Calculated properties

Crystal	Space group	Functional	Barycentre of the filled part of the P 3p band referenced to the Fermi energy [eV]
Ca2GaNi4P3	No. 115	r2SCAN	-4.34